r²SCAN+rVV10 run on CH₂-bridged OSG (SiCOH) with CH₂ at 25% of the bridging sites (modeled as Si₃₂C₁₆O₄₈H₃₂), one He atom, bottleneck of one cell, d(center–nearest atom) = 1.88 Å in the unperturbed host, guest–host d_min = 2.03 Å for He···H (remark: not checked against measurements; the glass is a bond-switching model) finished: barrier to permeation (highest point of the easiest path through the glass, relative to the free gas) = 0.07 eV, barrier to diffusion (highest point of the easiest path through the glass, relative to the lowest site) = 0.10 eV, zero-point correction to the barrier to permeation = 0.03 eV